Crystal & Symmetry & Case & Theory & Surface energy [J/m2] \\
\hline
ruthenium monosilicide (2 0 -1) surface & #12 & Si termination above Ru & r²SCAN & 2.4 \\